Sc3Al [Pm-3m] / r2SCAN / elastic constant C11: 112 GPa / elastic constant C12: 41.9 GPa / elastic constant C44: 54.0 GPa
PtSn(NH3)4Cl6 [Cmce] / r2SCAN+rVV10 / energy separation ΔE to the next valence band: 0.00 eV
La3Cr2C6 [P63/m] / r2SCAN / magnetic moment per atom: 0.00 Bohr magnetons per atom
PuMnBe2H8 [P-31m] / r2SCAN / hull distance: 23 meV/atom / cohesive energy (E_coh): 2.96 eV atom⁻¹ / crystallographic density Dx: 6.12 g/cm³ / DFT+SOC formation energy: -0.230 eV atom⁻¹
Sc3Ni8Au [R3m] / r2SCAN / plasma frequency ωp: 3.07 eV / root mean square (RMS) electron velocity on the Fermi surface: 2.63 ×10⁵ m/s / figure of merit ρ0λ: 14.6 ×10⁻¹⁶ Ω m² / smallest principal plasma frequency: 3.01 eV / maximum plasma frequency: 3.09 eV / figure of merit ρλ along the optimal transport axis: 14.3 ×10⁻¹⁶ Ω m²
LaPt3Ge [I4mm] / r2SCAN / real permittivity ε′ at 633 nm: 3.9 / imaginary part of the dielectric constant at a wavelength of 633 nm: 18
HgCdIn2I4 [C2/m] / r2SCAN+rVV10 shifted to the HSE06 gap / 589 nm refractive index for polarization 16° off the c-axis: 2.94 / n(589 nm) at 42° from the a axis: 3.43 / refractive index along the b axis at 589 nm: 3.67
Ce2Cu2O2TeSe [P4mm] / r2SCAN / 2p-projected electron count per O site in the occupied bands: 4.7 / occupied O 2p band centre relative to the VBM: -4.87 eV / 5s-projected electron count per Te site in the occupied bands: 1.7 / occupied Te 5s band centre relative to the VBM: -12.48 eV / 5p-projected electron count per Te site in the occupied bands: 4.7 / occupied Te 5p band centre relative to the VBM: -3.95 eV
La3PdSn2 [Pnma] / r2SCAN / μ0M: 0.060 T / spin polarisation P(EF): 64 %
Li2AuTl [F-43m] / r2SCAN / interband imaginary permittivity ε″ at 3 eV: 1.7 / interband imaginary permittivity ε″ at 5 eV: 5.7
BaSrAuSi3 [Fmmm] / r2SCAN / bulk modulus K: 65 GPa
Sr3MnO5 [I4/mcm] / r2SCAN+U shifted to the HSE06 gap / refractive index perpendicular to the c axis at 589 nm: 2.03 / refractive index along the c axis at 589 nm: 2.14
Cu2MnS3 [C2/m] / r2SCAN / magnetic moment per atom: 0.50 Bohr magnetons per atom
ordered Mg0.9375Zn0.0625 [P-6m2] / r2SCAN / dNN(Mg–Zn): 3.06 Å / shortest Mg–Mg distance: 3.08 Å
Ca2Pd5SnGe2 [P4/mbm] / r2SCAN / formation energy: -0.66 eV atom⁻¹
ScNb3S6 [P6322] / r2SCAN / formation energy: -1.61 eV atom⁻¹
LaAu6Al3 [P1] / r2SCAN / 3p-projected electron count per Al site in the occupied bands: 2.4 / occupied Al 3p band center relative to the Fermi level: -3.90 eV
C6H4Ag2AsNO6 [P21] / r2SCAN+rVV10 shifted to the HSE06 gap / refractive index at 589 nm normal to the bc plane: 1.94 / refractive index along the b axis at 589 nm: 2.04 / refractive index along the c axis at 589 nm: 2.06
BaCu2S2 [Fddd] / HSE06 / theoretical minimum direct band gap: 2.07 eV / theoretical electronic band gap Eg with SOC included: 2.06 eV; vs lab value: BaCu2S2 (phase not stated): band gap 2.3 eV; BaCu2S2 (α, Pnma): band gap 2.3 eV
K3TiO3(NH2) [P-1] / r2SCAN / energy separation ΔE to the next valence band: 0.00 eV
CaYMg14 [P4/mmm] / r2SCAN / real permittivity ε′ at 633 nm: -22 / imaginary part of the dielectric constant at a wavelength of 633 nm: 14
Sc3CoP2 [Pnma] / r2SCAN / magnetic moment per atom: 0.00 Bohr magnetons per atom
GdURu2 [P4/mmm] / r2SCAN / theoretical electronic band gap: 0.00 eV
C8H14O4 [P21/c] / r2SCAN+rVV10 / 2p-projected electron count per C site in the occupied bands: 2.8 / occupied C 2p band centre relative to the VBM: -3.62 eV / 1s-projected electron count per H site in the occupied bands: 0.7 / occupied H 1s band centre relative to the VBM: -3.93 eV / 2p-projected electron count per O site in the occupied bands: 4.7 / occupied O 2p band centre relative to the VBM: -3.19 eV